DFT results

PBEsol on HSE06 geometries predicts that the point defect C(O) in monoclinic gallium oxide (charge +1, spin 1/2, on the O site with 3 Ga at a mean 1.87 Å, about Cs symmetry, nucleus: Ga with 3 O at 1.83 to 1.91 Å and 1 C at 1.97 Å, 1.97 Å from the atom with the most spin, mean of 2 alike) (remark: this charge is never the stable one; the isotropic part lacks core polarization) has a ⁶⁹Ga isotropic hyperfine coupling of -9.52 MHz and a Ga-69 dipolar hyperfine constant A_dip (A∥ = A_iso + 2A_dip) of 9.60 MHz.
HSE06 on r2SCAN geometries predicts that a Zn atom (bonded to 4 O at 1.91 to 2.23 Å) in low-density a-InGaZnO4 (ρ = 4.75 g/cm³) (defect-free, quenched sample 4) (remark: such values missed their lab check; a learned potential made the glass) has a ⁶⁷Zn quadrupole coupling constant (C_Q) of 38.4 MHz.
rev-vdW-DF2 predicts that an isolated Ru adatom on the clean (001) surface of tetragonal β-Mo2N-type W2N (remark: the adatom is metastable, as it's lower once it enters or rearranges the surface; the surface is metastable, as it has a lower form) has a d(ad–W), shortest, most stable site of 2.52 angstrom, a z_ad − z_top(clean) at the lowest-energy site of 1.39 angstrom, a Bader charge in the most favourable adsorption site of -0.53 e and an unsigned Hirshfeld spin moment of the adatom in its ground-state adsorption site of 0.00 μ_B.
r2SCAN+rVV10 predicts that a free-standing (101) slab of tetragonal (P42/nmc) ZrO2 with 5 cation layers (indexed on a 3.6 × 3.6 × 5.2 Å cell, with 2 × (O replaced by NH) on each face per 45 Å² cell) (remark: not checked against measurements) has a surface stress component parallel to the 7.19 Å lattice vector (positive = tensile) of 5.25 N/m, a tension-positive surface stress at right angles to the cell's 7.19 Å side of 4.58 N/m and a magnitude of the shear component of the surface stress along the 7.19 Å axis of 0.01 N/m.
HSE06+D3(BJ)//r2SCAN+rVV10 gives a single Co adatom on Si(100)-(2×1), with one NH2 and one H on each dimer, and every NH2 on the same side of the row (including any reaction with the surface) (remark: the same calculation in r2SCAN+rVV10 missed its lab check; an atom lies within the surface; it reacts with the surface, and a lower structure may well be missing) an E_bind vs. free atom (> 0 if bound) of 2.28 eV.
DFT-LDA predicts that Nd-doped tetragonal (P42/nmc) ZrO2 with Nd on 12.5% of cation sites and compensating vacancies on 3.12% of O sites (stress-free, one quasi-random Zr28Nd4O62 cell) (remark: not checked against measurements) has a shortest cell edge in the pseudocubic setting of 5.092 angstrom, a median of the three pseudocubic lattice parameters of 5.096 angstrom and a largest pseudocubic lattice parameter of 5.116 angstrom.
DFT (PBEsol) predicts that the band of the symmetric C-H stretch of CH3 bonded to C (3 modes per cell) at the reacting site after the step AsH2C(CH3)3(g) → AsHC(CH3)3* + H* (at two bonded surface atoms (bare Al and bare As)) on clean AlAs(110) (1.4 nm² cell) (remark: not checked against measurements; the product may have lower forms) has an out-of-plane IR intensity per cell of 40 km/mol.
HSE06-D3//r2SCAN+rVV10 gives SiH2I2/AlN(0001) with NH2 and NH3 on the top-layer Al atoms in a 3:1 ratio (coverage 1.00 per nm², intact) (remark: not checked against measurements; the slab has an unscreened polarization field) an adsorption energy (negative if bound) of -0.58 eV.
r2SCAN+rVV10 predicts that RuO4 adsorbed on a full inhibitor layer of thiophene (bound by thiophene → C4H3S* + ½ H2; 3.9 per nm²), less one molecule per cell, on clean TiN(100) surface (1.78 nm² cell) (remark: not checked against measurements; its electronic state is in doubt) has a ΔE_ads for the molecularly adsorbed state (negative = stable) of -4.86 eV.
r2SCAN with HSE06 band edges gives the point defect Ti(i) in trigonal yttrium oxyfluoride (in the growth that favours it most, with chemical potentials relative to the elements of 0 eV for Ti) (remark: a lower state may be missing; an unsure finite-size correction; not checked against measurements) a formation energy E_f of the defect with charge +4 for a Fermi level at the top of the valence band of -9.98 eV and a formation energy E_f of the defect with charge +3 for a Fermi level at the top of the valence band of -7.83 eV.
r2SCAN+rVV10 with PBEsol's Born charges and ε∞ predicts that anatase TiO2 with 2 Ca for Ti and 2 O vacancies in 8 formula units (lowest arrangement found, stress-free, space group P-1, the ideal anatase cell's axes a ≤ b, single domain at 0 K and fixed strain) (remark: this method missed its lab check; the anatase cell is probably only metastable; the anatase cell is partly reconstructed) has a large-signal permittivity along c over ±1 MV/cm of 16.4, a P_ind along c (E = 1 MV/cm) of 1.37 μC/cm² and a stored energy density at 1 MV/cm along the c axis of 0.69 J/cm³.
HSE06 on r2SCAN geometries predicts that an In atom (bonded to 5 O at 2.08 to 2.24 Å) in amorphous In-Ga-Zn oxide (In:Ga:Zn = 4:2:3) (defect-free, quenched sample 3) (remark: such values missed their lab check, which had only other elements; a learned potential made the glass) has a quadrupole coupling constant C_Q of ¹¹⁵In of 343 MHz.